YAgSe2 (P3m1)
functional: r2SCAN
density: 5.584 g/cm³
mean distance to the nearest neighbour: 2.677 Å
lattice constant a: 4.195 Å
lattice constant c: 6.922 Å
mean distance from the Se site to its first shell of neighbours: 2.801 Å
measured: YAgSe2 (orthorhombic, AgErSe2 type, P212121): density 5.79 g/cm³ (X-ray density)

NbV2Si6 (C222)
functional: r2SCAN
density: 5.060 g/cm³
mean distance to the nearest neighbour: 2.489 Å
lattice constant a: 4.657 Å
lattice constant b: 7.991 Å
lattice constant c: 6.407 Å
mean distance from the V site to its 10 nearest neighbours: 2.609 Å

BaPdP (P-6m2)
functional: r2SCAN
density: 6.228 g/cm³
mean distance to the nearest neighbour: 2.756 Å
lattice constant a: 4.210 Å
lattice constant c: 4.772 Å
mean distance from the P site to its 3 nearest neighbours: 2.431 Å

LaFeCoP2 (I-4m2)
functional: PBEsol
density: 6.838 g/cm³
mean distance to the nearest neighbour: 2.363 Å
lattice constant a: 3.706 Å
lattice constant c: 11.16 Å
mean distance from the La site to its 20 nearest neighbours: 3.317 Å

Mg3Sc3Zn2Al (P-62m)
functional: r2SCAN
density: 3.362 g/cm³
mean distance to the nearest neighbour: 2.843 Å
lattice constant a: 7.767 Å
lattice constant c: 3.455 Å
mean distance from the Sc site to its 11 nearest neighbours: 3.081 Å

SrCu3S2O2 (Amm2)
functional: r2SCAN
density: 4.468 g/cm³
mean distance to the nearest neighbour: 2.138 Å
lattice constant a: 3.921 Å
lattice constant b: 11.70 Å
lattice constant c: 6.069 Å
mean distance from O to its 3 nearest neighbours: 2.027 Å

Zr4SiGe3Te2Se2 (Fmm2)
functional: r2SCAN
density: 6.650 g/cm³
mean distance to the nearest neighbour: 2.762 Å
lattice constant a: 7.392 Å
lattice constant b: 7.393 Å
lattice constant c: 18.72 Å
mean distance from Si to its 8 nearest neighbours: 2.725 Å

Ca2PtInN (P4/mmm)
functional: r2SCAN
density: 6.648 g/cm³
mean distance to the nearest neighbour: 2.440 Å
lattice constant a: 5.072 Å
lattice constant c: 3.923 Å
mean distance from the Pt site to its 2 nearest neighbours: 1.961 Å

NaMgAuF6 (P312)
functional: r2SCAN
density: 4.963 g/cm³
mean distance to the nearest neighbour: 2.044 Å
lattice constant a: 5.443 Å
mean distance from the Au site to its 6 nearest neighbours: 2.129 Å

Li2CuBiS4 (I-42m)
functional: r2SCAN
density: 4.011 g/cm³
mean distance to the nearest neighbour: 2.350 Å
lattice constant a: 5.509 Å
lattice constant c: 11.31 Å
mean distance from Cu to its 4 nearest neighbours: 2.289 Å
mean distance from Li to its 4 nearest neighbours: 2.412 Å

NbAl (P213)
functional: r2SCAN
density: 5.754 g/cm³
mean distance to the nearest neighbour: 2.717 Å
lattice constant a: 5.173 Å
mean distance from the Al site to its 13 nearest neighbours: 2.967 Å

Ba2Ca2SiGeO8 (Pm)
functional: HSE06
density: 4.393 g/cm³
mean distance to the nearest neighbour: 1.909 Å
lattice constant a: 5.643 Å
lattice constant b: 5.823 Å
lattice constant c: 7.060 Å
β of the conventional cell: 108.1 °

Ta2TiNi (P4mm)
functional: PBEsol
density: 12.54 g/cm³
mean distance to the nearest neighbour: 2.644 Å
lattice constant a: 2.833 Å
lattice constant c: 7.728 Å
mean distance from the Ta site to its 13 nearest neighbours: 2.936 Å

RbCsS (F-43m)
functional: PBEsol
density: 3.437 g/cm³
mean distance to the nearest neighbour: 3.400 Å
lattice constant a: 7.852 Å
mean distance from the Cs site to its 4 nearest neighbours: 3.400 Å

InGa2AlSb4 (P3m1)
functional: HSE06
density: 5.227 g/cm³
mean distance to the nearest neighbour: 2.685 Å
lattice constant a: 4.403 Å
lattice constant c: 14.54 Å
mean distance from the Sb site to its 4 nearest neighbours: 2.707 Å

NiAu2Si (I4/mmm)
functional: r2SCAN
density: 13.60 g/cm³
mean distance to the nearest neighbour: 2.738 Å
lattice constant a: 3.919 Å
lattice constant c: 7.648 Å
mean distance from the Au site to its 12 nearest neighbours: 2.749 Å